Simulation summary

rSCAN run on Ga3SbSe2Te4 (space group Pm) finished: directionally averaged hole effective mass (harmonic mean) = 0.375 m_0
r2SCAN run on ordered Cs0.5K0.5IO3 (space group No. 6), +1.5% biaxial strain in (001), no Poisson relaxation finished: directionally averaged hole effective mass (harmonic mean) = 0.911 m_0, total energy per atom referenced to zero strain = 1.140 meV/atom, average in-plane stress (tensile positive) = 0.900 GPa
vdW-DF-cx run on yttrium oxytelluride (space group No. 139), biaxial ε∥ = +1%, (110) plane finished: directionally averaged hole effective mass (harmonic mean) = 0.420 m_0, total energy per atom referenced to zero strain = 1.832 meV/atom, average in-plane stress (tensile positive) = 1.717 GPa
PBEsol run on BaSi7P10 (space group P1), -1.6% biaxial strain in the (001) plane finished: directionally averaged hole effective mass (harmonic mean) = 0.750 m_0, total energy per atom referenced to zero strain = 4.673 meV/atom, average in-plane stress (tensile positive) = -2.316 GPa
PBEsol run on NaLi2Ba3SbBi2 (space group Cm) finished: directionally averaged hole effective mass (harmonic mean) = 0.174 m_0, energy difference ΔE with respect to the Amm2 ordered configuration = 3.538 meV/atom
MS0 run on BaRhSbO6 (space group No. 163) finished: directionally averaged hole effective mass (harmonic mean) = 2.788 m_0, largest atomic spin magnetic moment = 1.056 μ_B
LDA run on ScAl3S4F4 (space group P3m1), on the lattice of Al3GaS4F4 (remark: doubtful) finished: directionally averaged hole effective mass (harmonic mean) = 2.859 m_0
revTPSS run on NaHg2GaS4 (space group I-42m) finished: directionally averaged hole effective mass (harmonic mean) = 0.364 m_0
r2SCAN run on strontium zinc oxide Sr3ZnO4 (space group No. 221) finished: directionally averaged hole effective mass (harmonic mean) = 0.869 m_0
BLYP+D3(BJ) run on potassium cadmium arsenide K4CdAs2 (space group No. 166) finished: directionally averaged hole effective mass (harmonic mean) = 1.884 m_0, G_Hill = 8.29 GPa, Young's modulus (Voigt–Reuss–Hill average) = 21.73 GPa, elastic modulus C11 = 33.65 GPa, elastic modulus C12 = 11.57 GPa
mTASK run on ordered MgSe0.125Te0.875 (space group No. 25) finished: directionally averaged hole effective mass (harmonic mean) = 0.594 m_0
GLLB-SC run on Zn3SeTe2 (space group No. 21), biaxial ε∥ = -0.75%, (001) plane finished: directionally averaged hole effective mass (harmonic mean) = 0.337 m_0
LDA run on CHF3 (space group No. 173), external pressure of 8 GPa (remark: doubtful) finished: directionally averaged hole effective mass (harmonic mean) = 5.397 m_0
HLE17 run on B8 magnesium telluride, -1% strain applied along the [1-100] axis finished: directionally averaged hole effective mass (harmonic mean) = 0.489 m_0
mBJ run on MgSc2SiO6 (space group R-3) (remark: doubtful) finished: directionally averaged hole effective mass (harmonic mean) = 2.463 m_0
r2SCAN run on scandium yttrium aluminum nitride Sc3Y2Al2N7 (space group No. 160) finished: directionally averaged hole effective mass (harmonic mean) = 0.454 m_0
TM run on Ba3AsClBr2 (space group P4/mmm) finished: directionally averaged hole effective mass (harmonic mean) = 0.359 m_0
LDA run on barium lead zirconium oxide Ba2PbZr3O9 (space group No. 5), +3.6% biaxial strain in (100), no Poisson relaxation finished: directionally averaged hole effective mass (harmonic mean) = 1.465 m_0
PBEsol run on YSc2AlN4 (space group C2/m), +2% biaxial strain in the (010) plane, other dimensions held finished: directionally averaged hole effective mass (harmonic mean) = 0.396 m_0, total energy per atom referenced to zero strain = 12.77 meV/atom, average in-plane stress (tensile positive) = 8.831 GPa
PBEsol run on SbCr2AlO6 (space group No. 146) finished: directionally averaged hole effective mass (harmonic mean) = 2.991 m_0, G_Hill = 77.81 GPa, Young's modulus (Voigt–Reuss–Hill average) = 205.8 GPa, elastic modulus C11 = 320.6 GPa, elastic modulus C12 = 166.5 GPa, elastic modulus C13 = 141.4 GPa
mBJ run on ordered Zr0.5Ti0.5GeO4 (space group No. 82), biaxial ε∥ = +2.4%, (001) plane finished: directionally averaged hole effective mass (harmonic mean) = 1.121 m_0
r2SCAN+D3(BJ) run on CCl2F3I (space group No. 64), -1.2% strain applied along the [001] axis finished: directionally averaged hole effective mass (harmonic mean) = 1.393 m_0, total energy per atom referenced to zero strain = 0.072 meV/atom, applied uniaxial stress (σ > 0 for tension) = -0.096 GPa
r2SCAN run on CuNCO (space group Cm), +3.6% uniaxial strain along [010], other dimensions held (remark: doubtful) finished: directionally averaged hole effective mass (harmonic mean) = 3.489 m_0
EV93 run on VS2H (space group No. 160) finished: directionally averaged hole effective mass (harmonic mean) = 3.164 m_0
HSE06 run on lead titanium tin oxide PbTi2SnO6 (space group No. 38) (remark: doubtful) finished: directionally averaged hole effective mass (harmonic mean) = 0.628 m_0
rVV10 run on C4H24Cl2N8NiO8Se4 (space group No. 2) (remark: doubtful) finished: directionally averaged hole effective mass (harmonic mean) = 2.642 m_0
HSE06 run on RbTaO3 (space group Pm-3m) (remark: doubtful) finished: directionally averaged hole effective mass (harmonic mean) = 1.369 m_0
PBEsol run on Ti-Pt-Bi compound Ti3Pt4Bi4 (space group No. 121) (remark: doubtful: the gap is so narrow that the bands may be inverted) finished: directionally averaged hole effective mass (harmonic mean) = 0.557 m_0
PBEsol run on TlAlO2 (space group Ima2) finished: directionally averaged hole effective mass (harmonic mean) = 4.505 m_0
HSE06 run on NaBaTiBiO6 (space group No. 216), biaxial ε∥ = +0.5%, (001) plane (remark: doubtful) finished: directionally averaged hole effective mass (harmonic mean) = 1.274 m_0
r2SCAN+rVV10 run on C18H10Cl2 (space group No. 2), external pressure of 4 GPa finished: directionally averaged hole effective mass (harmonic mean) = 1.881 m_0
TASK run on cesium lithium yttrium iodide Cs2LiYI6 (space group No. 225) (remark: doubtful) finished: directionally averaged hole effective mass (harmonic mean) = 1.045 m_0